DFT results

As$_{2}$BaO$_{6}$ (C2/c) by r2SCAN → bulk modulus K 69 GPa
GeN$_{4}$SnZn$_{2}$ (Pmn2$_{1}$) by r2SCANh → high-frequency dielectric constant ε$_{∞}$ 5.77, frequency of the lowest-lying optic mode at the zone centre 109 1/cm, top of the phonon spectrum at Γ with the LO–TO correction applied 776 1/cm